Rb2GeF4Br2 (I4/mmm), +2.25% biaxial strain in the (100) plane | r2SCAN | min. optical phonon freq. at Γ (imag. as negative) 39.69 cm⁻¹ | one-third of the trace of the high-frequency dielectric tensor 2.217 | long-wavelength refractive index n∞ averaged over polarisation directions 1.489
ordered CdCuAs0.75P0.25 (I4mm, #107), same cell size and shape as Mg4Cu4As3P | PET-OMAD-S (machine-learned potential) | min. optical phonon freq. at Γ (imag. as negative) 45.04 cm⁻¹